Calculated properties

| Compound | Space group | System | Functional | Result |
|---|---|---|---|---|
| In6AlP5Sb2 | #160 | -1.2% (0001) biaxial strain | MS-B86bl | average volume per atom 27.4 A^3/atom |
| Ga5NPAs3 | #1 | ordered P1 structure with 45% unlike-atom pairs | PET-OMat-S (machine-learned potential) | polycrystalline P-wave velocity 5.149 km/s; v_t (polycrystal) 3.042 km/s; Debye temperature from elastic constants 367.9 K |
| NbMo8 | #139 | +1% (001) biaxial strain | HSEsol | calculated electronic band gap 0.00 eV |
| WPd7 | #139 | at 3 GPa | r2SCAN meta-GGA | mean density of states in a window of roughly ±0.2 eV centred on E_F 0.686 states/eV per atom |